Computed values

Q: What does HSE06//r2SCAN+rVV10 give for initially bare tetragonal SrTiO3(001), SrO-ended, after replacing 2.5 O per nm² by S (1.21 nm² cell)?
A: The highest occupied energy level in the top half of the slab with respect to vacuum is -6.01 eV and the E_CBM − E_vac for the slab's top half is -2.93 eV.

Task: estimate the harmonic transition-state theory on optB88-vdW//rev-vdW-DF2 result for the H2O(a) + O(a) → 2 OH(a) step at the Ni2Al3(10-11) surface terminated by Al atoms (remark: the same calculation in rev-vdW-DF2 missed its lab check on barriers).
Answer: log10 of the forward rate constant in s⁻¹ at 200 °C, per site at unit coverages 10.7, log10 of the forward rate constant in s⁻¹ at 300 °C, per site at unit coverages 10.9, log10 of the forward rate constant in s⁻¹ at 400 °C, per site at unit coverages 11.0 and log10 of the reverse reaction rate per site in s⁻¹ at unit coverages and 300 °C 4.7

Q: What does PBEsol on rescaled r2SCAN geometries give for a pair of boron and carbon interstitials in Ru (P6_3/mmc, no. 194) (96-site supercell) (remark: not checked against measurements; may not be converged with the cell's size; only an order of magnitude, with no vibrational entropy)?
A: The common logarithm of the equilibrium pair formation constant at 100 °C (pairs over the product of unbound solutes, each normalised per host atom, at infinite dilution) is 0.8 and the common logarithm of the equilibrium pair formation constant at 400 °C (pairs over the product of unbound solutes, each normalised per host atom, at infinite dilution) is 0.6.

Q: What does r2SCAN+rVV10//rev-vdW-DF2 give for the reaction CH3OH* → CH3O* + H* on Si/Ti-terminated Ti5Si3(0001) (remark: not checked against measurements; run without spin, with rev-vdW-DF2's change with spin added; the program warned about an electronic state)?
A: The reaction energy relative to isolated adsorbed species, without coadsorbate interactions is -3.02 eV.

Q: What does TASK on r2SCAN+rVV10 geometries give for a shorted capacitor of polar (Pca21) HfO2 (001) between W(110) electrodes (8 cation planes thick, bcc W strained to fit the film, abrupt single-domain model, polarization counted from cubic fluorite, with 1/2 O removed and 1/2 N added for each outermost cation at its top interface, polarized toward the top interface) (remark: not checked against measurements)?
A: The top-contact Schottky barrier for electrons minus that of the stoichiometric contact is -1.08 eV.

Task: estimate the PBEsol result for the band of the Ru-N stretch of NH bonded to Ru and Si (mixed with the skeletal bend at Si bonded to four N; one mode per cell) at the reacting site after the step N-H* + Ru(EtCp)(dmpd) → N-Ru(EtCp)* + Hdmpd (dmpd = 2,4-dimethylpentadienyl) on β-Si3N4(0001) surface terminated with 6.0 NH2 and 6.0 NH per nm² (1.5 nm² cell) (remark: not checked against measurements; the product may have lower forms; less sure, as it couples to atoms that were held).
Answer: infrared band strength per cell for out-of-plane polarisation 31 km/mol

Task: estimate the r2SCAN result for Zr diffusion via vacancies in TiSi2 (titanium silicide) (Cmcm, no. 63) (on Ti's site, paired with a vacancy of Ti, axes a < c < b) (remark: this method missed its lab check; an upper bound).
Answer: extrinsic diffusion activation energy (fixed vacancy concentration) 5.49 eV

Task: estimate the PBE0-D3(BJ)//ωB97X-D3(BJ) result for the gas-phase dissociative electron attachment e⁻ + PtF(acac) → Pt(acac)⁻ + F (acac: acetylacetonato) (remark: not checked against measurements).
Answer: thermodynamic threshold (T = 0 K) 3.26 eV

Q: What does r2SCAN on HSE06 geometries give for Ir in an interstitial position (Ir(i)) in corundum (Al2O3) (charge 0, spin 1/2, about C1 symmetry, nucleus: Al with 6 O at 1.85 to 1.97 Å, 4.11 Å from the atom with the most spin) (remark: this charge is never the stable one; the isotropic part lacks core polarization)?
A: The a_iso(²⁷Al) is 19.2 MHz and the ²⁷Al anisotropic hyperfine constant b (A∥ = a + 2b) is 1.51 MHz.

Q: What does HSE06-D3(BJ)//r2SCAN+rVV10 with a CCSD(T) cluster correction give for the etch step (*O)3SiF + H(g) → (*O)2SiHF + *O• (H• breaking the Si-O back bond, from the Si side) on (101)-oriented SiO2 in the alpha-cristobalite phase with 4.9 surface F atoms per nm² (1.63 nm² cell) (remark: not checked against measurements)?
A: The energy of adsorption before reaction (negative = favourable) is -0.03 eV.

Q: What does RPBE on rescaled r2SCAN geometries give for a free-standing (10-10) slab, 0.46 nm thick, of Al-Ir compound Al3Ir (P6_3/mmc, no. 194) (4 atomic layers, both faces Al-terminated, 300 K, current along [1-210]) (remark: not checked against measurements; partly reconstructed from the ideal cut)?
A: The ballistic conductance per width G/W at -0.2 eV relative to the Fermi level is 3.89 G₀/nm, the ballistic conductance per width G/W at -0.1 eV relative to the Fermi level is 3.60 G₀/nm, the ballistic conductance per width G/W at +0.1 eV relative to the Fermi level is 3.46 G₀/nm and the ballistic conductance per width G/W at +0.2 eV relative to the Fermi level is 3.16 G₀/nm.

Task: estimate the BEEF-vdW on rev-vdW-DF2 geometries result for an ordered monolayer of the phosphonic acid C11H23O3P (R-PO(OH)2 → RPO3H* + H*, R = undec-10-enyl, H* on a surface anion) on pristine m-HfO2(001) (3.79 molecules per nm², 1 per cell) (remark: this kind of calculation missed its lab check; such changes were mostly too negative; the surface may rebuild to a lower form; includes a rearrangement of the surface).
Answer: work function shift relative to the uncoated surface, from the vacuum potential step in the absence of band bending -1.22 eV

Q: What does r2SCAN ΔSCF on r2SCAN+rVV10 geometries give for a Cl atom (in Cl3Si; bonded to Si) of the adsorbed product of the step SiCl4 → SiCl3* + Cl* on uncovered (0001) face of cobalt (coverage 1.19 per nm²) (remark: not checked against measurements; the product may have lower forms)?
A: The Cl 2p3/2 BE shift (after adding the work function of the surface without adsorbates, reference: Cl attached to Si in SiCl4 vapor) is -2.80 eV, the Cl 2p3/2 BE shift, initial-state part (adsorbate-free surface WF added, reference: Cl bonded to Si in gas-phase SiCl4) is -0.49 eV and the Cl 2p3/2 BE shift due to final-state effects, referenced to Cl bound to Si in SiCl4 vapor (WF of the adsorbate-free surface added to the BE) is -2.31 eV.

Task: estimate the RPBE result for O diffusion along the Σ17 (530)[001] symmetric tilt grain boundary in bcc Mo (remark: the same calculation in r2SCAN missed its lab check; the path in the bulk is nearly flat, and its top is unsure).
Answer: activation energy in the easiest direction minus the bulk value 0.87 eV and lowest grain-boundary diffusion activation energy relative to bulk, including the segregation energy -1.22 eV

Q: What does RPBE//r2SCAN+rVV10 give for the removal of one surface atom as Zr(g) on ZrN (100) surface, bare before adsorption, with 9.5 × 10¹⁴ H atoms/cm² adsorbed (0.84 nm² cell) (remark: not checked against measurements; an upper bound)?
A: The lowest removal energy found among the sites, with any ligands supplied by the surface is 9.51 eV.

Q: What does HSEsol give for Ga substituting for Si next to Sc substituting for Si (Ga(Si)–Sc(Si)) in 4H-SiC (in its lowest form at each charge) (remark: the spin is unsure; not checked against measurements)?
A: The minimum principal component of the elastic dipole tensor for q = 0 (positive = expansive) is 12.1 eV, the middle principal value of the elastic dipole tensor P_ij at q = 0 (positive = expands the crystal) is 21.5 eV and the elastic dipole tensor, max. principal value (q = 0, > 0 for expansion) is 21.7 eV.

Q: What does HSE06 give for gallium on the silicon site near the interface of Si3N4 on polar-face Al0.25Ga0.75N (2.8 Å into the amorphous Si3N4 from interface 2, the N face, (000-1), of Al0.25Ga0.75N against Si3N4, at a site bonded to 4 N) (remark: one site in one model; a metastable level; involves a charge at which the stack's own anions bond to each other; not converged with the cell's size; this method missed its lab check)?
A: The thermodynamic charge-state transition energy (+1/0) from the valence band top of Al0.25Ga0.75N is 2.19 eV, the (+1/0) charge transition level below the CBM of Al0.25Ga0.75N is 1.53 eV, the +1/0 trap level above the valence band edge of amorphous Si3N4 is 1.59 eV and the energy from the +1/0 transition level up to the amorphous Si3N4 CBM is 2.85 eV.

Task: estimate the BEEF-vdW on rev-vdW-DF2 geometries result for an ordered monolayer of the thiol C6H6S (R-SH → RS* + ½ H2, R = phenyl) on bare θ-TaN(0001), Ta termination (3.84 molecules per nm², 2 per cell) (remark: not checked against measurements; the uncoated surface has a lower, rebuilt form; a ring has leant over, and binds through its carbons).
Answer: average reaction energy per adsorbate (uncoated surface and gas as reference, negative = favourable) -2.98 eV

Q: What does HSE06 on r2SCAN geometries give for an O atom (bonded to 2 In and 1 Ga; 3.89 Å from the defect) at an O vacancy (charge 0; the missing O was bonded to 1 In and 2 Ga; nearest metals Ga at 1.7 Å, Ga at 2.0 Å, In at 2.4 Å, In at 2.9 Å and Ga at 3.7 Å) in amorphous In-Ga oxide (In:Ga = 2:1) (remark: such values missed their lab check; a learned potential made the glass; it may ionize in a larger cell)?
A: The C_Q (e²qQ/h) of ¹⁷O is 5.78 MHz.

Q: What does r2SCAN give for Ge substituting for Hf (Ge(Hf)) in ordered Hf0.5Zr0.5O2 (Pc, no. 7) (net spin 1 μB at charge +1 and 0 μB at charge 0) (remark: such energies were too low in their lab check)?
A: The vertical emission energy for radiative capture of an electron by the defect in charge state +1 is 3.22 eV.

Task: estimate the PBEsol on HSE06 geometries result for Ca substituting for Ga next to Fe substituting for Ga (Ca(Ga)–Fe(Ga)) in wurtzite GaN (charge 0, spin 2, about Cs symmetry, nucleus: Ga with 4 N at 1.93 to 1.98 Å, 3.13 Å from the atom with the most spin, mean of 2 alike) (remark: the isotropic part lacks core polarization).
Answer: isotropic hf interaction constant a of ⁶⁹Ga 10.5 MHz and ⁶⁹Ga anisotropic hyperfine parameter b (A∥ = a + 2b) 1.07 MHz

Q: What does r2SCAN give for an O atom (bonded to 3 In; 2.97 Å from the defect) at an O vacancy (charge 0; the missing O was bonded to 1 In, 1 Ga and 1 Zn; nearest metals Zn at 1.5 Å, Ga at 1.7 Å, In at 2.5 Å, In at 3.1 Å and Ga at 3.4 Å) in amorphous In-Ga-Zn oxide (In:Ga:Zn = 3:2:1) (remark: not checked against measurements; a learned potential made the glass; with the core hole its sign may differ)?
A: The initial-state O 1s core-level binding energy shift relative to the O average in the defect-free film is -0.07 eV and the initial-state chemical shift of the O 1s XPS binding energy from the same atom's defect-free value is 0.12 eV.

Q: What does r2SCAN with semicore states give for an O atom (bonded to 3 In at 2.09 to 2.11 Å) in a-InZnO (In:Zn = 5:1) (defect-free, quenched sample 6) (remark: such values missed their lab check; a learned potential made the glass)?
A: The C_Q (e²qQ/h) of ¹⁷O is 3.77 MHz.

Task: estimate the r2SCAN+rVV10 result for the band of the O-H stretch of OH bonded to two Zn (one mode per cell) at the reacting site before the step O-H* + TiCl4 → O-TiCl3* + HCl on a-InGaZnO4 terminated by OH at an areal density of 6.9 nm⁻² (1.2 nm² cell) (remark: one small patch, and a learned potential made the glass).
Answer: average length of the stretching bonds 0.965 Å and longitudinal Cartesian force constant between the bonded atoms 48.8 eV/Å²

Task: estimate the HSE06 result for Fe in an interstitial position (Fe(i)) in ordered In0.5Al0.5P (P-4m2, no. 115).
Answer: nearest-neighbour Fe–P distance, charge state +2 2.39 Å, nearest-neighbour Fe–P distance, charge state +1 2.29 Å and nearest-neighbour Fe–P distance, charge state 0 2.33 Å

Task: estimate the RPBE on rescaled r2SCAN geometries result for a free-standing (10-10) slab, 0.8 nm thick, of Pt-Al compound Pt2Al3 (P-3m1, no. 164) (7 atomic layers, both faces Al-terminated).
Answer: N(E_F) 0.155 states/(eV atom)

Task: estimate the HSE06 result for Li substituting for Ga (Li(Ga)) in monoclinic Ga2O3 (charge 0, spin 1, on the Ga site with 4 O at a mean 1.84 Å, about C1 symmetry, nucleus: O with 3 Ga at 1.85 to 2.00 Å, 4.93 Å from the atom with the most spin).
Answer: oxygen-17 hyperfine interaction tensor eigenvalue closest to zero -4.39 MHz, ¹⁷O A-tensor eigenvalue of intermediate magnitude -4.43 MHz, principal component of A(¹⁷O) with the largest absolute value -37.1 MHz and A_iso^core(¹⁷O) 9.20 MHz

Q: What does r2SCAN give for an extra Ir atom in amorphous HfAl2O5 (charge -1, mean over cells' lowest sites) (remark: this method missed its lab check; a learned potential made the glass)?
A: The distance between Ir and the closest atom is 2.00 Å.

Task: estimate the HSE06 (partly with r2SCAN force constants) + T-matrix and Boltzmann transport result for a vacancy on the Zn sublattice of sphalerite ZnSe (charge -2, no free-carrier scattering, 1e20 defects/cm³) (remark: the same calculation in r2SCAN missed its lab check on dopants that give free carriers; the defect's scattering is probably a little low; a lower structure may have been missed; this charge state may not be the stable one).
Answer: lattice thermal conductivity (T = 300 K, boundary mean free path Λ_b = 20 nm) 3.08 W m-1 K-1, lattice thermal conductivity (T = 300 K, boundary mean free path Λ_b = 100 nm) 5.15 W m-1 K-1 and lattice thermal conductivity (T = 300 K, boundary mean free path Λ_b = 1000 nm) 7.92 W m-1 K-1

Task: estimate the RPBE//rev-vdW-DF2 result for HI adsorbed on Rh(111) precovered with 1.9 (Cp) per nm² (1.57 nm² cell) (remark: the same calculation in rev-vdW-DF2 missed its lab check on clean surfaces; an adsorbed state may be short-lived; the clean surface was searched harder than the layer; the clean surface's cell may differ in width).
Answer: adsorption energy penalty vs. the clean surface (positive = weaker binding) 0.29 eV

Task: estimate the HISS result for a regular Hf-O bond near the interface of orthorhombic Hf0.5Zr0.5O2(100) on amorphous Al2O3 (0.0 Å into the amorphous Al2O3 from interface 1, total charge 0, reaction: among the atoms of Hf-O + H2, a step that breaks Hf-O and H-H and forms Zr-H, Al-H and O-H) (remark: one path at one site in one model; not checked against measurements).
Answer: energy of the initial state with respect to the neutral site plus free H2 0.31 eV and ΔE_FS vs. neutral site + H2(g) 0.87 eV

Task: estimate the r2SCAN-D4/SMD//B3LYP-D4 with no outer waters and a literature proton hydration energy result for the loss of H⁺ and H2O from aqueous [Ag(C2O4)(H2O)2]⁻ to give [Ag(C2O4)(OH)]²⁻ (ligand, in any protonation state: oxalate) (remark: the same calculation in ωB97M-V/SMD missed its lab check; the method's mean absolute error on like measurements is 4.0 log units).
Answer: acidity constant pK_a at 25 °C 10.5